Simulation summary

compound	method	remark	result
β-Al0.5In0.25Ga1.25O3/β-Ga1.25Al0.75O3 heterojunction on a (001) β-Ga2O3 substrate	a dielectric-dependent hybrid + spin-orbit coupling	this method failed a lab check: barrier for holes	valence band offset ΔEv (positive if lower in the second layer) 0.103 eV
CaHfO3/YLuO3 heterojunction on a (001) KTaO3 substrate	a dielectric-dependent hybrid + spin-orbit coupling	-	valence band offset ΔEv (positive if lower in the second layer) -0.990 eV; computed band gap Eg of the first layer 6.695 eV; computed band gap Eg of the second layer 6.344 eV